Computed values

- TaN [P-62m], C trapped at a vacancy of Ta, the lowest of the inequivalent Ta sites, C next to 1 N, host N displaced off the lattice sites: r2SCAN minimum C-N distance 1.35 Å, distance from C to the nearest ideal N lattice site (vacant) 0.24 Å, off-centre distance of C from the nearest Ta vacancy site 1.8 Å